Simulation summary

Crystal, Symmetry, Theory, Average volume per atom [Å³/atom]
Sr4Hf2ZrSnO12, P2/m, GGA-PBE, 14.1